Simulation summary

Within r2SCAN with a full core hole, an O atom (neighbours Zn at 1.92 Å (which has 4 O), Ga at 1.94 Å (5 O), Zn at 1.96 Å (4 O), Zn at 2.09 Å (4 O)) in amorphous In-Ga-Zn oxide (In:Ga:Zn = 1:3:6) (defect-free, quenched sample 7, 1 eV broadening, energy scale calibrated to ZnO's measured peak) (remark: not checked against measurements; a learned potential made the glass) is found to have an O K-edge XAS peak cross-section (1st of 4 peaks) of 0.91 Mb, a X-ray absorption cross-section σ at the 2nd of 4 O K-edge peaks of 0.68 Mb, an absolute height of the 3rd of 4 oxygen K-edge absorption peaks of 0.88 Mb and a maximum cross-section of the 4th of 4 peaks in the O K-edge absorption spectrum of 0.54 Mb.

An O atom (of a hydroxyl; neighbours Ga at 1.83 Å (which has 4 O), Ga at 2.06 Å (5 O); H at 0.973 Å; 0.97 Å from the defect) at interstitial H (charge +1; as a hydroxyl; nearest metals Ga at 2.4 Å, Zn at 2.6 Å, Ga at 2.6 Å, Zn at 3.1 Å and Ga at 3.1 Å) in amorphous ternary oxide containing gallium and zinc in a mole ratio of 5 to 1 (1 eV broadening, energy scale calibrated to ZnO's measured peak) was studied in r2SCAN with a full core hole (remark: not checked against measurements; a learned potential made the glass; includes a lasting rearrangement of the glass), where its O K-edge XAS peak cross-section (1st of 3 peaks) equals 1.68 Mb, its X-ray absorption cross-section σ at the 2nd of 3 O K-edge peaks equals 0.70 Mb and its absolute height of the 3rd of 3 oxygen K-edge absorption peaks equals 0.78 Mb.

Within r2SCAN with half a core hole, an O atom (neighbours In at 2.23 Å (which has 5 O), In at 2.24 Å (6 O), In at 2.28 Å (6 O), In at 2.33 Å (5 O)) in amorphous In-Ga-Zn-O (In:Ga:Zn = 3:2:1) (defect-free, quenched sample 1, 1 eV broadening, energy scale calibrated to ZnO's measured peak) (remark: not checked against measurements; a learned potential made the glass) is found to have an O K-edge XAS peak cross-section (1st of 3 peaks) of 1.09 Mb, a X-ray absorption cross-section σ at the 2nd of 3 O K-edge peaks of 1.23 Mb and an absolute height of the 3rd of 3 oxygen K-edge absorption peaks of 0.42 Mb.

Within r2SCAN with half a core hole, an O atom (neighbours Ga at 1.85 Å (which has 4 O), Zn at 1.91 Å (4 O), Zn at 2.04 Å (4 O), Zn at 2.09 Å (4 O)) in amorphous Ga-Zn oxide (Ga:Zn = 1:5) (defect-free, quenched sample 5, 1 eV broadening, energy scale calibrated to ZnO's measured peak) (remark: not checked against measurements; a learned potential made the glass) is found to have an O K-edge XAS peak cross-section (1st of 2 peaks) of 1.01 Mb and a X-ray absorption cross-section σ at the 2nd of 2 O K-edge peaks of 1.38 Mb.

Within LAK with a full core hole on r2SCAN geometries, an O atom (of a hydroxyl; neighbours Ga at 1.97 Å (which has 4 O), Zn at 1.98 Å (4 O); H at 0.979 Å; 0.98 Å from the defect) at interstitial H (charge +1; as a hydroxyl; nearest metals Zn at 2.3 Å, Ga at 2.4 Å, Ga at 2.8 Å, Zn at 3.0 Å and Zn at 3.1 Å) in amorphous ternary oxide containing gallium and zinc in a mole ratio of 1 to 2 (1 eV broadening, energy scale calibrated to ZnO's measured peak) (remark: not checked against measurements; a learned potential made the glass; includes a lasting rearrangement of the glass) is found to have an O K-edge XAS cross section at the maximum of the sole peak of 1.81 Mb.

An O atom (neighbours Ga at 1.91 Å (which has 4 O), Zn at 1.92 Å (4 O), Zn at 1.98 Å (4 O), Zn at 2.17 Å (4 O); 3.84 Å from the defect) at an O vacancy (charge 0; the missing O was bonded to 2 Ga and 1 Zn; nearest metals Ga at 1.5 Å, Ga at 1.7 Å, Ga at 3.5 Å, Ga at 3.6 Å and Zn at 3.6 Å) in amorphous ternary oxide containing gallium and zinc in a mole ratio of 1 to 1 (1 eV broadening, energy scale calibrated to ZnO's measured peak) was studied in LAK with a full core hole on r2SCAN geometries (remark: not checked against measurements; a learned potential made the glass; includes a lasting rearrangement of the glass), where its O K-edge XAS peak cross-section (1st of 3 peaks) equals 1.08 Mb, its X-ray absorption cross-section σ at the 2nd of 3 O K-edge peaks equals 1.03 Mb and its absolute height of the 3rd of 3 oxygen K-edge absorption peaks equals 0.37 Mb.

An O atom (neighbours Ga at 1.79 Å (which has 4 O), Ga at 1.97 Å (5 O), In at 2.11 Å (6 O)) in amorphous In-Ga oxide (In:Ga = 1:2) (defect-free, quenched sample 7, 1 eV broadening, energy scale calibrated to ZnO's measured peak) was studied in r2SCAN with half a core hole (remark: not checked against measurements; a learned potential made the glass), where its O K-edge XAS peak cross-section (1st of 4 peaks) equals 1.06 Mb, its X-ray absorption cross-section σ at the 2nd of 4 O K-edge peaks equals 1.06 Mb, its absolute height of the 3rd of 4 oxygen K-edge absorption peaks equals 0.83 Mb and its maximum cross-section of the 4th of 4 peaks in the O K-edge absorption spectrum equals 0.55 Mb.

Within r2SCAN with a full core hole, an O atom (neighbours Ga at 1.85 Å (which has 4 O), Ga at 1.89 Å (4 O), In at 2.09 Å (5 O)) in InGaZnO4 (amorphous, quench rate = 270 K/ps) (defect-free, quenched sample 6, 1 eV broadening, energy scale calibrated to ZnO's measured peak) (remark: not checked against measurements; a learned potential made the glass) is found to have an O K-edge XAS peak cross-section (1st of 3 peaks) of 1.28 Mb, a X-ray absorption cross-section σ at the 2nd of 3 O K-edge peaks of 0.52 Mb and an absolute height of the 3rd of 3 oxygen K-edge absorption peaks of 0.51 Mb.

An O atom (neighbours Ga at 1.83 Å (which has 4 O), Ga at 1.92 Å (5 O), In at 2.40 Å (6 O)) in amorphous In-Ga-Zn-O (In:Ga:Zn = 2:3:1) (defect-free, quenched sample 4, 1 eV broadening, energy scale calibrated to ZnO's measured peak) was studied in LAK with a full core hole on r2SCAN geometries (remark: not checked against measurements; a learned potential made the glass), where its O K-edge XAS peak cross-section (1st of 4 peaks) equals 1.12 Mb, its X-ray absorption cross-section σ at the 2nd of 4 O K-edge peaks equals 0.80 Mb, its absolute height of the 3rd of 4 oxygen K-edge absorption peaks equals 0.63 Mb and its maximum cross-section of the 4th of 4 peaks in the O K-edge absorption spectrum equals 0.38 Mb.

Within r2SCAN with half a core hole, an O atom (neighbours Zn at 1.99 Å (which has 4 O), In at 2.14 Å (6 O), In at 2.17 Å (6 O), In at 2.17 Å (5 O)) in amorphous ternary oxide containing indium and zinc in a mole ratio of 1 to 2 (defect-free, quenched sample 1, 1 eV broadening, energy scale calibrated to ZnO's measured peak) (remark: not checked against measurements; a learned potential made the glass) is found to have an O K-edge XAS peak cross-section (1st of 2 peaks) of 1.13 Mb and a X-ray absorption cross-section σ at the 2nd of 2 O K-edge peaks of 0.81 Mb.

An O atom (of a hydroxyl; neighbours Ga at 1.89 Å (which has 4 O), In at 2.35 Å (6 O), Zn at 2.38 Å (5 O); H at 0.970 Å; 0.97 Å from the defect) at interstitial H (charge +1; as a hydroxyl; nearest metals Ga at 2.4 Å, In at 2.7 Å, Ga at 3.0 Å, Zn at 3.1 Å and Ga at 3.4 Å) in amorphous In-Ga-Zn-O (In:Ga:Zn = 1:4:1) (1 eV broadening, energy scale calibrated to ZnO's measured peak) was studied in r2SCAN with half a core hole (remark: not checked against measurements; a learned potential made the glass), where its O K-edge XAS peak cross-section (1st of 3 peaks) equals 1.43 Mb, its X-ray absorption cross-section σ at the 2nd of 3 O K-edge peaks equals 1.10 Mb and its absolute height of the 3rd of 3 oxygen K-edge absorption peaks equals 0.66 Mb.

An O atom (of a hydroxyl; neighbours In at 2.19 Å (which has 5 O), In at 2.19 Å (6 O), In at 2.25 Å (5 O); H at 0.969 Å; 0.97 Å from the defect) at interstitial H (charge +1; as a hydroxyl; nearest metals In at 2.5 Å, In at 2.6 Å, In at 2.7 Å, Ga at 2.7 Å and Zn at 3.0 Å) in amorphous In-Ga-Zn oxide (In:Ga:Zn = 5:1:6) (1 eV broadening, energy scale calibrated to ZnO's measured peak) was studied in r2SCAN with half a core hole (remark: not checked against measurements; a learned potential made the glass), where its O K-edge XAS peak cross-section (1st of 3 peaks) equals 1.33 Mb, its X-ray absorption cross-section σ at the 2nd of 3 O K-edge peaks equals 1.01 Mb and its absolute height of the 3rd of 3 oxygen K-edge absorption peaks equals 1.09 Mb.

Within r2SCAN with a full core hole, an O atom (neighbours Zn at 1.96 Å (which has 4 O), Zn at 1.97 Å (4 O), In at 2.18 Å (6 O), Zn at 2.35 Å (5 O)) in amorphous In-Zn oxide (In:Zn = 1:5) (defect-free, quenched sample 6, 1 eV broadening, energy scale calibrated to ZnO's measured peak) (remark: not checked against measurements; a learned potential made the glass) is found to have an O K-edge XAS peak cross-section (1st of 3 peaks) of 0.92 Mb, a X-ray absorption cross-section σ at the 2nd of 3 O K-edge peaks of 0.97 Mb and an absolute height of the 3rd of 3 oxygen K-edge absorption peaks of 0.53 Mb.

An O atom (of a hydroxyl; neighbours Zn at 1.94 Å (which has 4 O), In at 2.29 Å (5 O), In at 2.33 Å (6 O); H at 0.969 Å; 0.97 Å from the defect) at interstitial H (charge +1; as a hydroxyl; nearest metals Zn at 2.3 Å, Zn at 2.5 Å, In at 2.6 Å, In at 2.8 Å and In at 2.8 Å) in amorphous In-Ga-Zn-O (In:Ga:Zn = 3:1:1) (1 eV broadening, energy scale calibrated to ZnO's measured peak) was studied in LAK with a full core hole on r2SCAN geometries (remark: not checked against measurements; a learned potential made the glass; includes a lasting rearrangement of the glass), where its O K-edge XAS peak cross-section (1st of 3 peaks) equals 1.42 Mb, its X-ray absorption cross-section σ at the 2nd of 3 O K-edge peaks equals 0.76 Mb and its absolute height of the 3rd of 3 oxygen K-edge absorption peaks equals 0.58 Mb.

An O atom (neighbours In at 2.12 Å (which has 5 O), In at 2.17 Å (5 O), In at 2.22 Å (6 O)) in amorphous ternary oxide containing indium and zinc in a mole ratio of 5 to 1 (defect-free, quenched sample 6, 1 eV broadening, energy scale calibrated to ZnO's measured peak) was studied in r2SCAN with a full core hole (remark: not checked against measurements; a learned potential made the glass), where its O K-edge XAS peak cross-section (1st of 2 peaks) equals 1.24 Mb and its X-ray absorption cross-section σ at the 2nd of 2 O K-edge peaks equals 0.71 Mb.

An O atom (neighbours Ga at 1.86 Å (which has 4 O), Zn at 2.00 Å (4 O), Zn at 2.04 Å (5 O), Zn at 2.09 Å (5 O)) in amorphous In-Ga-Zn-O (In:Ga:Zn = 1:1:2) (defect-free, quenched sample 6, 1 eV broadening, energy scale calibrated to ZnO's measured peak) was studied in LAK with a full core hole on r2SCAN geometries (remark: not checked against measurements; a learned potential made the glass), where its O K-edge XAS peak cross-section (1st of 2 peaks) equals 1.05 Mb and its X-ray absorption cross-section σ at the 2nd of 2 O K-edge peaks equals 0.98 Mb.

An O atom (neighbours In at 2.07 Å (which has 5 O), In at 2.23 Å (6 O), In at 2.27 Å (6 O), In at 2.39 Å (5 O); 2.26 Å from the defect) at an O vacancy (charge +2; the missing O was bonded to 3 In and 1 Ga; nearest metals In at 2.2 Å, In at 2.3 Å, Ga at 2.4 Å, In at 2.5 Å and In at 3.3 Å) in amorphous In-Ga-Zn-O (In:Ga:Zn = 2:1:1) (1 eV broadening, energy scale calibrated to ZnO's measured peak) was studied in r2SCAN with a full core hole (remark: not checked against measurements; a learned potential made the glass), where its O K-edge XAS peak cross-section (1st of 2 peaks) equals 1.23 Mb and its X-ray absorption cross-section σ at the 2nd of 2 O K-edge peaks equals 0.69 Mb.

Within LAK with a full core hole on r2SCAN geometries, an O atom (neighbours Ga at 1.83 Å (which has 4 O), Zn at 1.90 Å (4 O), In at 2.13 Å (5 O)) in amorphous In-Ga-Zn-O (In:Ga:Zn = 1:2:1) (defect-free, quenched sample 6, 1 eV broadening, energy scale calibrated to ZnO's measured peak) (remark: not checked against measurements; a learned potential made the glass) is found to have an O K-edge XAS cross section at the maximum of the sole peak of 1.34 Mb.

An O atom (neighbours Ga at 2.00 Å (which has 5 O), In at 2.09 Å (5 O), In at 2.15 Å (5 O), In at 2.36 Å (6 O)) in amorphous In-Ga-Zn-O (In:Ga:Zn = 10:1:1) (defect-free, quenched sample 6, 1 eV broadening, energy scale calibrated to ZnO's measured peak) was studied in LAK with a full core hole on r2SCAN geometries (remark: not checked against measurements; a learned potential made the glass), where its O K-edge XAS peak cross-section (1st of 2 peaks) equals 0.97 Mb and its X-ray absorption cross-section σ at the 2nd of 2 O K-edge peaks equals 0.76 Mb.

Within r2SCAN with a full core hole, an O atom (neighbours In at 2.10 Å (which has 5 O), In at 2.20 Å (5 O), In at 2.22 Å (6 O), In at 2.23 Å (6 O)) in a-In2O3 (defect-free, quenched sample 7, 1 eV broadening, energy scale calibrated to ZnO's measured peak) (remark: not checked against measurements; a learned potential made the glass) is found to have an O K-edge XAS peak cross-section (1st of 4 peaks) of 0.90 Mb, a X-ray absorption cross-section σ at the 2nd of 4 O K-edge peaks of 1.00 Mb, an absolute height of the 3rd of 4 oxygen K-edge absorption peaks of 0.48 Mb and a maximum cross-section of the 4th of 4 peaks in the O K-edge absorption spectrum of 0.37 Mb.

An O atom (neighbours Zn at 1.97 Å (which has 4 O), Zn at 2.09 Å (5 O), In at 2.10 Å (5 O), In at 2.18 Å (6 O)) in amorphous In-Ga-Zn-O (In:Ga:Zn = 2:1:2) (defect-free, quenched sample 7, 1 eV broadening, energy scale calibrated to ZnO's measured peak) was studied in r2SCAN with half a core hole (remark: not checked against measurements; a learned potential made the glass), where its O K-edge XAS peak cross-section (1st of 2 peaks) equals 1.01 Mb and its X-ray absorption cross-section σ at the 2nd of 2 O K-edge peaks equals 0.85 Mb.

An O atom (neighbours Zn at 1.96 Å (which has 4 O), Zn at 2.05 Å (4 O), Zn at 2.09 Å (4 O), In at 2.16 Å (6 O)) in amorphous ternary oxide containing indium and zinc in a mole ratio of 1 to 3 (defect-free, quenched sample 6, 1 eV broadening, energy scale calibrated to ZnO's measured peak) was studied in r2SCAN with a full core hole (remark: not checked against measurements; a learned potential made the glass), where its O K-edge XAS peak cross-section (1st of 3 peaks) equals 1.14 Mb, its X-ray absorption cross-section σ at the 2nd of 3 O K-edge peaks equals 0.57 Mb and its absolute height of the 3rd of 3 oxygen K-edge absorption peaks equals 0.52 Mb.

Within r2SCAN with half a core hole, an O atom (neighbours Ga at 1.93 Å (which has 4 O), In at 2.20 Å (5 O), In at 2.37 Å (5 O), In at 2.42 Å (6 O); 3.18 Å from the defect) at an O vacancy (charge 0; the missing O was bonded to 2 In and 2 Ga; nearest metals Ga at 1.7 Å, In at 2.3 Å, Ga at 2.4 Å, In at 2.5 Å and Ga at 3.5 Å) in amorphous ternary oxide containing indium and gallium in a mole ratio of 3 to 1 (1 eV broadening, energy scale calibrated to ZnO's measured peak) (remark: not checked against measurements; a learned potential made the glass; the structure isn't a minimum in HSE06; it may ionize in a larger cell) is found to have an O K-edge XAS peak cross-section (1st of 2 peaks) of 1.60 Mb and a X-ray absorption cross-section σ at the 2nd of 2 O K-edge peaks of 0.93 Mb.

Within LAK with a full core hole on r2SCAN geometries, an O atom (neighbours Ga at 1.85 Å (which has 4 O), Ga at 1.88 Å (4 O), Ga at 1.95 Å (4 O)) in amorphous ternary oxide containing indium and gallium in a mole ratio of 1 to 1 (defect-free, quenched sample 7, 1 eV broadening, energy scale calibrated to ZnO's measured peak) (remark: not checked against measurements; a learned potential made the glass) is found to have an O K-edge XAS peak cross-section (1st of 3 peaks) of 1.46 Mb, a X-ray absorption cross-section σ at the 2nd of 3 O K-edge peaks of 0.76 Mb and an absolute height of the 3rd of 3 oxygen K-edge absorption peaks of 0.38 Mb.

Within r2SCAN with a full core hole, an O atom (neighbours Zn at 1.96 Å (which has 5 O), In at 2.12 Å (6 O), In at 2.17 Å (6 O), In at 2.42 Å (6 O)) in amorphous ternary oxide containing indium and zinc in a mole ratio of 2 to 1 (defect-free, quenched sample 8, 1 eV broadening, energy scale calibrated to ZnO's measured peak) (remark: not checked against measurements; a learned potential made the glass) is found to have an O K-edge XAS peak cross-section (1st of 4 peaks) of 0.95 Mb, a X-ray absorption cross-section σ at the 2nd of 4 O K-edge peaks of 0.56 Mb, an absolute height of the 3rd of 4 oxygen K-edge absorption peaks of 0.91 Mb and a maximum cross-section of the 4th of 4 peaks in the O K-edge absorption spectrum of 0.42 Mb.

An O atom (neighbours Ga at 1.86 Å (which has 5 O), Ga at 1.90 Å (5 O), Zn at 2.00 Å (5 O)) in amorphous ternary oxide containing gallium and zinc in a mole ratio of 2 to 1 (defect-free, quenched sample 1, 1 eV broadening, energy scale calibrated to ZnO's measured peak) was studied in r2SCAN with half a core hole (remark: not checked against measurements; a learned potential made the glass), where its O K-edge XAS peak cross-section (1st of 2 peaks) equals 1.16 Mb and its X-ray absorption cross-section σ at the 2nd of 2 O K-edge peaks equals 1.03 Mb.

An O atom (neighbours Zn at 1.99 Å (which has 4 O), In at 2.14 Å (5 O), In at 2.23 Å (6 O), In at 2.34 Å (6 O)) in amorphous In-Ga-Zn-O (In:Ga:Zn = 4:1:1) (defect-free, quenched sample 6, 1 eV broadening, energy scale calibrated to ZnO's measured peak) was studied in LAK with a full core hole on r2SCAN geometries (remark: not checked against measurements; a learned potential made the glass), where its O K-edge XAS peak cross-section (1st of 4 peaks) equals 0.89 Mb, its X-ray absorption cross-section σ at the 2nd of 4 O K-edge peaks equals 0.89 Mb, its absolute height of the 3rd of 4 oxygen K-edge absorption peaks equals 0.60 Mb and its maximum cross-section of the 4th of 4 peaks in the O K-edge absorption spectrum equals 0.34 Mb.

Within LAK with a full core hole on r2SCAN geometries, an O atom (neighbours Zn at 1.94 Å (which has 4 O), In at 2.16 Å (6 O), In at 2.33 Å (6 O), In at 2.34 Å (5 O)) in amorphous In-Ga-Zn-O (In:Ga:Zn = 3:1:2) (defect-free, quenched sample 7, 1 eV broadening, energy scale calibrated to ZnO's measured peak) (remark: not checked against measurements; a learned potential made the glass) is found to have an O K-edge XAS peak cross-section (1st of 2 peaks) of 0.93 Mb and a X-ray absorption cross-section σ at the 2nd of 2 O K-edge peaks of 0.85 Mb.

Within r2SCAN with half a core hole, an O atom (neighbours Ga at 1.85 Å (which has 5 O), Ga at 1.88 Å (4 O), Ga at 2.10 Å (5 O)) in amorphous ternary oxide containing indium and gallium in a mole ratio of 1 to 5 (defect-free, quenched sample 6, 1 eV broadening, energy scale calibrated to ZnO's measured peak) (remark: not checked against measurements; a learned potential made the glass) is found to have an O K-edge XAS peak cross-section (1st of 4 peaks) of 1.20 Mb, a X-ray absorption cross-section σ at the 2nd of 4 O K-edge peaks of 1.03 Mb, an absolute height of the 3rd of 4 oxygen K-edge absorption peaks of 0.99 Mb and a maximum cross-section of the 4th of 4 peaks in the O K-edge absorption spectrum of 0.53 Mb.

An O atom (neighbours Ga at 1.82 Å (which has 4 O), Ga at 1.91 Å (4 O), Ga at 2.00 Å (5 O)) in a-Ga2O3 (defect-free, quenched sample 5, 1 eV broadening, energy scale calibrated to ZnO's measured peak) was studied in LAK with a full core hole on r2SCAN geometries (remark: not checked against measurements; a learned potential made the glass), where its O K-edge XAS peak cross-section (1st of 3 peaks) equals 1.13 Mb, its X-ray absorption cross-section σ at the 2nd of 3 O K-edge peaks equals 0.92 Mb and its absolute height of the 3rd of 3 oxygen K-edge absorption peaks equals 0.57 Mb.

Within r2SCAN with half a core hole, an O atom (neighbours Ga at 1.87 Å (which has 5 O), Zn at 1.97 Å (4 O), In at 2.11 Å (6 O); 3.07 Å from the defect) at an O vacancy (charge 0; the missing O was bonded to 1 In, 1 Ga and 1 Zn; nearest metals In at 1.4 Å, Zn at 1.9 Å, Zn at 2.7 Å, Ga at 3.1 Å and In at 3.4 Å) in amorphous In-Ga-Zn-O (In:Ga:Zn = 4:2:3) (1 eV broadening, energy scale calibrated to ZnO's measured peak) (remark: not checked against measurements; a learned potential made the glass) is found to have an O K-edge XAS peak cross-section (1st of 3 peaks) of 1.26 Mb, a X-ray absorption cross-section σ at the 2nd of 3 O K-edge peaks of 0.97 Mb and an absolute height of the 3rd of 3 oxygen K-edge absorption peaks of 1.00 Mb.

An O atom (neighbours Ga at 1.88 Å (which has 4 O), Zn at 2.00 Å (4 O), In at 2.21 Å (6 O), Zn at 2.35 Å (4 O)) in amorphous In-Ga-Zn-O (In:Ga:Zn = 1:1:4) (defect-free, quenched sample 6, 1 eV broadening, energy scale calibrated to ZnO's measured peak) was studied in LAK with a full core hole on r2SCAN geometries (remark: not checked against measurements; a learned potential made the glass), where its O K-edge XAS peak cross-section (1st of 3 peaks) equals 1.32 Mb, its X-ray absorption cross-section σ at the 2nd of 3 O K-edge peaks equals 0.62 Mb and its absolute height of the 3rd of 3 oxygen K-edge absorption peaks equals 0.42 Mb.